monoclinic ZrSnO₄(001) surface (space group C2/c), 7.6 Å slab by GGA-PBEsol -> surface energy γ 1.1 J/m2
hexagonal TaPd₃(0001) surface (space group P6₃/mmc), 11.5 Å slab by GAM (remark: doubtful: it includes the strain energy of another functional's geometry) -> surface energy γ 1.7 J/m2
α-quartz silicon dioxide(0001) surface (space group P3₂21), 9.1 Å slab by r²SCAN+rVV10 (remark: doubtful: it includes the strain energy of another functional's geometry) -> surface energy γ 2.7 J/m2; vs observed: SiO2 (quartz, P3121): mean surface energy = 0.78 J/m² (powder)
cubic V₂CrMn(110) surface (space group Fm3̄m), 8.1 Å slab by PET-OMat-S (machine-learned potential) -> surface energy γ 2.9 J/m2
trigonal La₂Pd₆Sn(101̄0) surface (space group P3̄m1), 9.9 Å slab by rev-vdW-DF2 -> surface energy γ 1.4 J/m2
Sn4PSe3 (space group I4/mmm), (100) surface, 11.6 Å film by DFT-LDA (remark: doubtful: it includes the strain energy of another functional's geometry) -> surface energy γ 0.3 J/m2
orthorhombic IrIn₃(010) surface (space group Pnma), 8.3 Å slab by PET-MAD-S 1.6 (machine-learned potential) -> surface energy γ 0.9 J/m2
rhombohedral Cd₂Zn₃S₃Se₂(112̄0) surface (space group R3m), 6.0 Å slab by GGA-PBEsol -> surface energy γ 0.4 J/m2